Calculated properties

compound	space group	case	theory	result
Li3 Nb3 O12 Te1	R3	-	r2SCAN meta-GGA	static εr 44.3
Lu1 O4 W1	P-1	temperature: 300	Boltzmann equation in r2SCAN+U	r2SCAN+U direction-averaged lattice thermal conductivity κL at 300 K 4.89 W/m-K; smallest principal value of the lattice thermal conductivity tensor at 300 K from the Boltzmann transport equation with r²SCAN+U 4.39 W/m-K; r2SCAN+U Boltzmann-transport phonon thermal conductivity anisotropy factor (highest/lowest direction) at T = 300 K 1.20; mean phonon Γ/ω (r2SCAN+U, 300 K) 1.9 %; κC/(κP + κC) at T = 300 K (r2SCAN+U phonon BTE) 5.85 %
Rb2S	Pnma	-	HSE06+D3	magnetic moment per atom 0.00 μB per atom
Al3 Au1 La1	I4mm	-	derived from Eliashberg theory (on r2SCAN's linear response, with PBEsol's spin-orbit correction)	thermodynamic critical field μ₀H_c(T = 0 K) 0 mT
Ge2 In6 O9 Pt1	Fm-3m	-	DD-r2SCANH with spin-orbit coupling	offset of the lowest direct gap above the band gap computed with DD-r²SCANH 0.08 eV
calcium sulphite (CaSO₃)	R-3	-	r2SCAN meta-GGA	shear modulus μ 15 GPa; E 42 GPa
S2 Sc2 Se1	Immm	carriers: holes	PBEsol, with the gap widened to HSE06's	electronic dielectric constant with a scissor shift to the HSE06 band gap 7.4; static dielectric constant with the band gap corrected to the HSE06 value 20.8
Sb4PSe7	P-3m1	-	rev-vdW-DF2	magnetic moment per atom 0.00 μB per atom
Al2 S1 Si1	I-42d	-	r2SCAN meta-GGA	ρ 2.19 g cm⁻³; ΔE vs. competing phases 77 meV atom⁻¹; atomization energy per atom 4.14 eV per atom
SrB2S4	P21/c	(120) surface	r2SCAN meta-GGA	surface energy σ 0.31 J m-2
Mg1 Mo3 S4	P-1	-	DD-RSH-CAM with spin-orbit coupling	calculated band gap Eg 1.87 eV
In2 O7 Ti2	Fd-3m	-	HSE06 hybrid DFT	magnetic moment per atom 0.00 μB per atom
CuNbO3F	P-1	share: 20	PBE0 with 20% exact exchange	energy gap Eg from PBE0 with a mixing parameter of 20% 4.02 eV
Ga1 Ge1 O3	P-31m	temperature: 600	HSE06 hybrid DFT	lattice contribution to the thermal conductivity at 600 K, maximum over all directions (Boltzmann transport, HSE06) 12.60 W/m-K; HSE06-BTE average κ_lat at 600 K with no isotope scattering 11.43 W/m-K; proportion of heat-carrying phonon scattering due to 4-phonon interactions at 600 K (Peierls-Boltzmann equation, HSE06 hybrid functional) 6.0 %; HSE06 BTE mean free path Λ50 at 50% thermal conductivity accumulation at 600 K 75.6 nm; κ_lat (a axis, 600 K, HSE06 BTE) 12.60 W/m-K; κph,b (600 K, HSE06 BTE) 12.60 W/m-K
Ca2 Cu3 Ga6	P-62m	-	r2SCAN meta-GGA	volume per atom 18.1 Å³ per atom
Ag3 Mn2 O4 S4 Sr4(010) surface	Ibam	-	r2SCAN meta-GGA	surface energy σ 0.84 J m-2